Computed values

gaseous LaPhCl2
functional: PBE0-D3(BJ)
magnitude of the dipole moment: 4.70 D
energy of the highest occupied molecular orbital: -7.20 eV
theoretical HOMO-LUMO separation: 5.10 eV
zero-point vibrational correction: 238.1 kJ/mol
S⦵(298 K): 441 J/(mol K)
ω of the strongest IR band (harmonic): 315 cm⁻¹

N2 on clean Cu2O(111), molecularly adsorbed at 0.81 per nm²
functional: r²SCAN+rVV10
remark: distant slab atoms move, so it may depend on the cell's size; the surface is metastable, as it has a lower form
surface deformation energy: 0.30 eV
adsorbate strain energy (distortion/interaction analysis): 0.01 eV
interaction energy between the distorted adsorbate and distorted surface: -1.05 eV
nonlocal correlation contribution to the adsorption energy (dispersion): -0.11 eV
ΔE_ZPE on adsorption: 0.05 eV
highest adsorbate harmonic frequency: 2315 cm⁻¹

monoclinic HfO2 in P21/c, No. 14, Hf vacancy (VHf), charge -1, spin 1/2, about C1 symmetry, nucleus: O with 1 O at 1.32 Å and 2 Hf at 2.17 to 2.36 Å, 1.32 Å from the atom with the most spin
functional: DD-PBE0 on HSE06 geometries
remark: the state is in doubt
a_iso(¹⁷O): -29.8 MHz
A_dip(¹⁷O) (A∥ = A_iso + 2A_dip): -55.6 MHz
C_Q(¹⁷O): -13.9 MHz
atomic spin population (Voronoi partitioning): 0.310 electrons

unsupported 8-cation-layer (011) slab cleaved from ferroelectric o-ZrO2 (Pca21), polar axis ∥ c, biaxial strain ε = +3%, uncapped, P+ and P− faces as in the as-cut film
functional: r²SCAN+rVV10
remark: not checked against measurements; the film left that phase as it relaxed, and what it became depends on the search
layer-averaged cation Bader charge (cation layer 1, numbered from the positive face of the polarisation): 2.62 e
layer-averaged cation Bader charge (cation layer 2, numbered from the positive face of the polarisation): 2.64 e
layer-averaged cation Bader charge (cation layer 3, numbered from the positive face of the polarisation): 2.66 e
layer-averaged cation Bader charge (cation layer 4, numbered from the positive face of the polarisation): 2.66 e
layer-averaged cation Bader charge (cation layer 5, numbered from the positive face of the polarisation): 2.66 e
layer-averaged cation Bader charge (cation layer 6, numbered from the positive face of the polarisation): 2.66 e

H_i near the Si3N4/GaN interfaces (polar faces of GaN), 5.4 Å into the GaN from interface 2, the N face, (000-1), of GaN against Si3N4, bonded to 1 Ga + 1 N at charge +1, bonded to 3 Ga at charge -1
functional: HISS
remark: one site in one model; a metastable level in HSE06; the H stays a proton, with its electrons on the stack's own atoms; the same calculation in HSE06 missed its lab check
defect transition level (+1/0) above E_V of GaN: 3.95 eV
defect transition level (0/-1) above E_V of GaN: 2.44 eV

wurtzite AlN with La on 16.7% of the cation sites, with the dopants confined to every second basal plane, stress-free, Al40La8N48 cell
functional: DFT-PBEsol
clamped static relative permittivity perpendicular to the c axis: 12.28
c-axis static dielectric constant, strain-clamped: 12.46

InGaZnO4 (amorphous, quench rate = 270 K/ps), O atom (bonded to 2 In and 1 Zn; 3.90 Å from the defect) at interstitial H (charge -1; as a hydroxyl; nearest metals Zn at 2.6 Å, In at 2.6 Å, In at 2.7 Å, Ga at 3.0 Å and In at 3.4 Å)
functional: DFT (r2SCAN)
remark: such values missed their lab check; a learned potential made the glass; metals trap two of the electrons, and in HSE06 such forms are almost never as stable as charge +1
¹⁷O quadrupolar coupling constant C_Q: 4.91 MHz
EFG tensor asymmetry: 0.38

4H-SiC, substitutional Ti on the Si site (TiSi), 4H polytype, charge -1, spin 1/2, on the quasi-cubic site of Si, about C1 symmetry, nucleus: Si with 4 C at 1.84 to 1.90 Å, 3.18 Å from the atom with the most spin, the lower in isotropic coupling's size of 2 such
functional: r²SCAN on HSE06 geometries
remark: not fully relaxed; sensitive to the k-mesh; the isotropic part lacks core polarization
isotropic part of the ²⁹Si hyperfine tensor: -25.8 MHz
A_dip(²⁹Si) (A∥ = A_iso + 2A_dip): -1.14 MHz

zinc-blende Si0.5Ge0.5 in F-43m, No. 216, substitutional Ni on the Si site (NiSi), atomically ordered alloy, net magnetization 1 μB/cell (q = +1), 2 μB/cell (q = 0)
functional: DD-r²SCAN
remark: the same atoms are lower as another defect; the spin is unsure; such values missed their lab check
ΔE_rel at q = +1, initial geometry q = 0: 0.03 eV
mean number of phonons emitted (Huang–Rhys factor) on relaxing in charge state +1 from the charge 0 geometry: 2.4
1D effective phonon energy ħΩ, charge +1, +1/0 CCD: 12 meV
ΔE_rel at q = 0, initial geometry q = +1: 0.05 eV
mean number of phonons emitted (Huang–Rhys factor) on relaxing in charge state 0 from the charge +1 geometry: 3.6
1D effective phonon energy ħΩ, charge 0, +1/0 CCD: 14 meV

bare CoSi2(111), ending in a Si-Co-Si trilayer, Si atom (in C2H8NSi; bonded to 2 H and N, and to Co of the surface) of reacted SiH3(NMe2) (split into C2H8NSi (on Co and Si) and H (on Co and Si)), coverage 0.91 per nm²
functional: r²SCAN+rVV10
remark: other products may be lower
bond distance R(Si–H): 1.49 Å
bond distance R(Si–N): 1.89 Å
distance from adsorbate Si to the bonded surface Co atom: 2.25 Å
vertical position with respect to the top non-H surface atom prior to adsorption: 1.7 Å

Sr-doped rutile TiO2 with 1 Sr replacing Ti and 1 O vacancy per 8 formula units, most stable configuration found, cell and ions fully relaxed, Cm symmetry
functional: HSE06 on r²SCAN+rVV10 geometries
remark: not checked against measurements
theoretical bandgap energy: 4.27 eV

gas-phase abstraction Rh(C2H4)2(acac) + CH3 → Rh(CH3C(O)CHC(CH2)O)(C2H4)2 + CH4, acac: acetylacetonate
functional: ωB97M-V//ωB97X-D3(BJ)
remark: this method missed its lab check on transition metals' reaction enthalpies
molar reaction enthalpy Δ_rH at T = 298 K: -42.9 kJ/mol
molar Gibbs energy change on reaction at 100 °C and a pressure of 1 bar: -40.6 kJ/mol
molar Gibbs energy change on reaction at 200 °C and a pressure of 1 bar: -40.1 kJ/mol
molar Gibbs energy change on reaction at 300 °C and a pressure of 1 bar: -39.6 kJ/mol
molar Gibbs energy change on reaction at 400 °C and a pressure of 1 bar: -39.0 kJ/mol

(101)-oriented α-cristobalite SiO2 with a single-silanol surface concentration of 4.9 × 10¹⁴ cm⁻², O atom (in Cl2HMoO2; bonded to H and Mo; donating an H bond to O) of the adsorbed product of the step O-MoOCl3* + H2O → O-MoOCl2(OH)* + HCl (earlier: MoOCl4 binds at O-H and loses Cl as HCl), areal coverage of 0.61 per square nanometer
functional: HSE06 ΔSCF on r²SCAN+rVV10 geometries
remark: its lab check passed, but had no case like this; the product may have lower forms
O 1s XPS peak position on a binding-energy scale zeroed at the adsorbate-free surface's vacuum level and calibrated with one measured line: 537.53 eV
ΔE_B(O 1s) relative to the substrate line: -0.43 eV

zinc-blende BAs, substitutional P on the B site (PB), charge state +2
functional: DFT-PBEsol
remark: from a small supercell, whose images affect the defect strongly
on-site IFC of P (isotropic): 16.8 eV/Å²

H_i defect in amorphous In-W oxide, cation ratio In:W = 14:1, 156-atom model no. 1
functional: r²SCAN + transition-state theory
remark: a learned potential made the glass; not checked against measurements
isotope ratio of diffusion coefficients D_H/D_D at T = 100 °C: 1.1
isotope ratio of diffusion coefficients D_H/D_D at T = 200 °C: 1.2
isotope ratio of diffusion coefficients D_H/D_D at T = 300 °C: 1.2
isotope ratio of diffusion coefficients D_H/D_D at T = 400 °C: 1.3

beta-Ga2O3, technetium on the gallium site, Ga site with 6 O ligands, mean bond length 2.00 Å, net spin moment 3 μB when the charge is +1 and 2 μB when it is 0
functional: DFT (r2SCAN)
remark: from an extrapolated curve; such barriers missed their lab check, and real ones can be far lower
electron capture barrier E_b (classical, CCD, initial charge state q = +1): 0.12 eV
Marcus barrier height for electron trapping at the defect with charge +1: 0.13 eV